{"formula": "VW₂₃Rh₄₈", "sg": "Pm, no. 6", "xc": "r²SCAN", "ρ_calc [g/cc]": 14.92, "energy relative to competing phases [meV/atom]": 0, "cohesive energy per atom [eV/atom]": 6.51, "D(EF) [per eV per atom]": 0.44}